L10 titanium monoaluminide(1 1 0) surface, 12.0 Å thick film
functional: PBEsol
remark: doubtful: it includes the strain energy of another functional's geometry
surface energy: 1.83 J/m²